Simulation summary

When NaLaSe2 (R-3m) is calculated with GGA-PBEsol, the volume is 27.7 Å³ per atom.

We ran GGA-PBEsol on a chlorine-on-carbon substitution (Cl(C)) in TaMo3CN3 (P3m1) (substitution level 1/4) and found that its substitution energy is 3.26 eV.

When the (010) surface plane of LuH2O2Cl (P21/m) (5.2 Å slab) is calculated with r2SCAN+D3(BJ)+SOC (remark: doubtful: it includes the strain energy of another functional's geometry), the surface energy is 0.78 J/m².

We ran HSE06 hybrid DFT on the (100) surface plane of V8Mo (I4/mmm) (13.4 Å slab) and found that its work function is 3.61 eV.